According to r2SCAN+rVV10 with independent particles and HSE06's gap, where absorption reaches 1 per μm, S3SnTl2 (C2/m, #12) (on the r2SCAN+rVV10 structure) (remark: by direct transitions alone, 0.27 eV above the indirect gap) has a theoretical optical band gap of 1.67 eV. In experiments on S3SnTl2 (C2/m), the band gap is 1.44 eV (monoclinic).

At the r2SCAN with independent particles and G0W0's gap, where absorption reaches 1 per μm level, zinc-blende silicon carbide (on the r2SCAN structure) (remark: by direct transitions alone, 3.44 eV above the indirect gap) shows a theoretical optical band gap of 6.01 eV. In the lab, SiC (F-43m) shows a band gap of 2.2 eV (3C, bulk).

At the r2SCAN with independent particles and HSE06's gap, where absorption reaches 1 per μm level, B8Cd12Ge17O58 (P-4, #81) (on the r2SCAN structure) (remark: by direct transitions alone, 0.76 eV above the indirect gap) shows a theoretical optical band gap of 4.55 eV. In the lab, B8Cd12Ge17O58 (phase not stated) shows a band gap of 4.27 eV (powder).

According to r2SCAN with spin-orbit coupling, by independent particles and with the shift to HSE06's gap, where absorption reaches 1 per μm, rock-salt potassium iodide (on the r2SCAN+rVV10 structure) has a theoretical optical band gap of 4.74 eV. When it is measured, the band gap is 6.0 eV (rocksalt).

According to r2SCAN with independent particles and HSE06's gap, where absorption reaches 1 per μm, praseodymium scandate (Pnma, #62) (on the r2SCAN structure) (remark: 4f levels left out) has a theoretical optical band gap of 6.15 eV. When it is measured, the band gap is 4.74 eV.

According to r2SCAN+rVV10 with independent particles and HSE06's gap, where absorption reaches 1 per μm, Ba3ThSe7 (Imm2) (on the r2SCAN+rVV10 structure) has a theoretical optical band gap of 2.15 eV.

At the G0W0 and the Bethe-Salpeter equation, for the lowest exciton, which may be dark or indirect level, lanthanum oxytelluride (I4/mmm, #139) (on the r2SCAN structure) (remark: estimated for the indirect exciton, with the direct one at 3.68 eV) shows a theoretical optical band gap of 3.11 eV.

According to G0W0 and the Wannier-Mott model, for the lowest exciton, which may be dark or indirect, boron antimonide (F-43m, #216) (on the r2SCAN structure) (remark: estimated for the indirect exciton, with the direct one at 3.31 eV, and with the binding by the Wannier–Mott model) has a theoretical optical band gap of 1.30 eV.

According to r2SCAN with independent particles and HSE06's gap, where absorption reaches 1 per μm, Ba3Er2P4S16 (Pbcn, #60) (on the r2SCAN structure) (remark: 4f levels left out) has a theoretical optical band gap of 3.59 eV.

According to G0W0 and the Wannier-Mott model, for the lowest exciton, which may be dark or indirect, tetragonal BiOI (P4/nmm) (on the r2SCAN+rVV10 structure) (remark: estimated for the indirect exciton, with the direct one at 2.96 eV, and with the binding by the Wannier–Mott model) has a theoretical optical band gap of 2.69 eV. In the lab, it shows a band gap of 1.7 eV (matlockite, indirect, approximate value).

At the G0W0 and the Wannier-Mott model, for the lowest exciton, which may be dark or indirect level, Cs2Hg6S7 (P42nm) (on the r2SCAN+rVV10 structure) (remark: with the binding by the Wannier–Mott model) shows a theoretical optical band gap of 1.69 eV. When it is measured, the band gap is 1.63 eV (tetragonal).

At the G0W0 and the Bethe-Salpeter equation, for the lowest exciton, which may be dark or indirect level, olivine-type beryllium aluminate (on the r2SCAN structure) shows a theoretical optical band gap of 9.43 eV. Experiment gives BeAl2O4 (Pnma) a band gap of 9.0 eV (chrysoberyl, single crystal).

According to G0W0 and the Bethe-Salpeter equation, for the lowest exciton, which may be dark or indirect, O11Pr2Te4 (C2/c, #15) (on the r2SCAN structure) (remark: estimated for the indirect exciton, with the direct one at 4.88 eV; 4f levels left out) has a theoretical optical band gap of 4.70 eV.

At the r2SCAN with independent particles and G0W0's gap, where absorption reaches 1 per μm level, rock-salt CaS (Fm-3m) (on the r2SCAN structure) (remark: by direct transitions alone, 0.90 eV above the indirect gap) shows a theoretical optical band gap of 5.35 eV. In the lab, it shows a band gap of 4.41 eV.

At the G0W0 and the Wannier-Mott model, for the lowest exciton, which may be dark or indirect level, delta-yttrium sulfide (on the r2SCAN structure) (remark: with the binding by the Wannier–Mott model) shows a theoretical optical band gap of 2.77 eV. When it is measured, the band gap is 2.58 eV (monoclinic).

At the r2SCAN+rVV10 with independent particles and HSE06's gap, where absorption reaches 1 per μm level, cesium silver indium chloride double perovskite (Fm-3m, #225) (on the r2SCAN+rVV10 structure) shows a theoretical optical band gap of 3.12 eV.